cubic Cs2NaGaBr6 (Fm-3m) / PET-MAD-S 1.6+D3(BJ) (machine-learned potential) / bulk modulus K: 21 GPa
orthorhombic Cu2SiTe3 (Imm2), at 2 GPa / PET-OMat-S (machine-learned potential) / bulk modulus K: 62 GPa
Zr4FeNi (I422) / PET-OMat-S (machine-learned potential) / bulk modulus K: 106 GPa
Pt2NiCu3 (C2/m) / PET-OMat-S (machine-learned potential) / bulk modulus K: 181 GPa
orthorhombic HfWTi2Si4 (Pmm2) / DFT (PBEsol) / bulk modulus K: 160 GPa
rhombohedral MoAu3 (R-3m) / DFT (PBEsol) / bulk modulus K: 198 GPa
monoclinic Ni7PdAl4 (Pm) / MACE-MPA-0 (machine-learned potential) / bulk modulus K: 165 GPa
tetragonal WNi4 (I4/m) / DFT (PBEsol) / bulk modulus K: 265 GPa
TaNb4W5 (P4/mmm) / DFT (r2SCAN) / bulk modulus K: 247 GPa
tetragonal Cs2MnF4 (I4/mmm) / HISS (remark: not the ground state) / bulk modulus K: 35 GPa
tetragonal BaIn2O4 (I4/mmm), lattice parameters set to SrIn2O4 values / rev-vdW-DF2 / bulk modulus K: 148 GPa
cubic Sr2ZrTaO6 (Fm-3m) / DFT (r2SCAN) / bulk modulus K: 181 GPa
monoclinic Cr9Ir (C2/m) / PET-OMat-S (machine-learned potential) / bulk modulus K: 210 GPa
tetragonal WFeIr2 (P4/mmm), lattice parameters set to NbFeIr2 values / DFT (PBEsol) / bulk modulus K: 305 GPa
tetragonal Nb2MoPt (P4/mmm) / PET-MAD-S 1.6 (machine-learned potential) / bulk modulus K: 186 GPa
rhombohedral Ga5P2BiSb2 (R3m) / SevenNet-0 (machine-learned potential) / bulk modulus K: 44 GPa
trigonal MgCd2HgS4 (P3m1) / DFT (r2SCAN) / bulk modulus K: 60 GPa
tetragonal Mn2Ni4SiGe (P4/mmm) / DFT (PBEsol) / bulk modulus K: 190 GPa
trigonal Al3CoNi (P3m1) / DFT (r2SCAN) / bulk modulus K: 149 GPa
trigonal SnPb2Se3 (P-3m1) / DFT (r2SCAN) / bulk modulus K: 52 GPa
MgScPdNi (F-43m) / WC / bulk modulus K: 111 GPa
orthorhombic Co5Ti6 (Immm), lattice parameters set to Co5Al6 values / DFT (PBEsol) / bulk modulus K: 246 GPa
MnRhTe (F-43m) / SOGGA / bulk modulus K: 135 GPa
orthorhombic Pt2CoSi (Fmmm) / PET-OMat-S (machine-learned potential) / bulk modulus K: 207 GPa